Computed values

monoclinic gallium sesquioxide, Te$_\text{O}$, on the O site with 3 Ga neighbours at a mean 1.91 Å, net spin 1 μB at charge +1 and 0 μB at charge 0 / DFT-r2SCAN (remark: one charge is never the lowest (negative U); this method missed its lab check) / transition level ε(+/0) measured from the VBM 1.37 eV / transition level ε(+/0) measured down from the CBM 1.65 eV
gas-phase dissociation AlCl3(NMe3) → AlCl2(NMe3) + Cl / B2GP-PLYP-D3(BJ)//ωB97X-D3(BJ) (remark: not checked against measurements) / dissociation energy at 0 K 5.38 eV
amorphous InGaZnO_x (In/Ga/Zn molar ratio 5/1/6), Ga atom (neighbours O at 1.80, 1.82 and 1.86 Å; nearest metal Zn at 2.91 Å; 1.6 Å from the defect) with the most spin in its sphere at an O vacancy (charge +1; the missing O was bonded to 1 In, 1 Ga and 2 Zn; nearest metals Ga at 1.6 Å, In at 2.1 Å, Zn at 2.2 Å, Zn at 2.9 Å and Zn at 2.9 Å) / HSE06 on r2SCAN geometries (remark: a learned potential made the glass; it may ionize in a larger cell; this form is never the stable one in HSE06) / s-projected atomic spin population (PAW sphere) 0.041 electrons / spin-up minus spin-down p occupancy of the atom's PAW sphere 0.073 electrons / l = 2 spin population in the atom's PAW augmentation sphere 0.015 electrons
short-circuited Pt(111)/wurtzite ZnO(0001)/Pt(111) capacitor, 8 cation planes thick, fcc Pt strained to fit the film, abrupt single-domain model / PBEsol in Quantum ESPRESSO on r2SCAN+rVV10 geometries (remark: the same calculation in HSE06 missed its lab check; carriers spilled into the film in r2SCAN+rVV10, so barriers and fields reflect a pinned band edge, not the interface) / n-type SBH (polarization away from the interface) -0.38 eV / electron barrier height for polarization directed toward the interface 0.21 eV / p-type Schottky barrier with polarisation pointing away from the interface 1.15 eV / Schottky barrier for holes Φ$_{Bp}$ (P toward the contact) 0.56 eV